Calculated properties

rhombohedral Si3C [#166] | GFN1-xTB (tight binding) | density of states within about 0.4 eV of the Fermi energy 0.133 states/eV per atom
silver (Ag), substitutional Hg (HgAg), sublattice concentration 1/27 | DFT (PBE) (remark: doubtful) | density of states within about 0.4 eV of the Fermi energy 0.313 states/eV per atom
trigonal PdTeSe [#156], C-for-Se substitution (CSe), sublattice concentration 1/9 | DFT (PBEsol) | density of states within about 0.4 eV of the Fermi energy 0.442 states/eV per atom
CsCl-type OsZr, Co-for-Os substitution (CoOs), dopant: Co, 6.25% | r2SCAN meta-GGA | density of states within about 0.4 eV of the Fermi energy 0.207 states/eV per atom | degree of spin polarisation around EF 16.30 % | total spin moment ms of the cell 1.794 Bohr magnetons | maximum site-projected spin moment 1.732 Bohr magnetons
WMoN2 [P63/mmc], C substituting for N, 1 in 16 | r2SCAN meta-GGA | density of states within about 0.4 eV of the Fermi energy 0.363 states/eV per atom
hexagonal WZrN2 [#187], neutral Zr interstitial (Zr_i), 32-atom supercell | DFT (PBE) | density of states within about 0.4 eV of the Fermi energy 0.395 states/eV per atom
NbSSe, sheet | DFT (PBEsol) (remark: doubtful: the average over energy may be far from the value at the Fermi level itself, and can even change the other way) | density of states within about 0.4 eV of the Fermi energy 0.688 states/eV per atom
MgCu2-type Ni2Sc | DFT (PBEsol) | density of states within about 0.4 eV of the Fermi energy 0.787 states/eV per atom
trigonal Ti3Se2Te4 [#156], S-for-Se substitution (SSe) (site 1 of 2), sublattice concentration 1/8 | PBE+D3(BJ) | density of states within about 0.4 eV of the Fermi energy 0.465 states/eV per atom
RuNbO4 [Cmmm], Cl substituting for O (next to 2 Nb and 1 Ru), 1 in 16 | PW91 | density of states within about 0.4 eV of the Fermi energy 0.546 states/eV per atom
tetragonal BiLi [#123], Zn-for-Li substitution (ZnLi), dopant: Zn, 25% | vdW-DF-C09 | density of states within about 0.4 eV of the Fermi energy 0.356 states/eV per atom
cubic PbSnTa6 [#200], Ga-for-Pb substitution (GaPb), sublattice concentration 1/4 | DFT (PBEsol) (remark: doubtful) | density of states within about 0.4 eV of the Fermi energy 0.934 states/eV per atom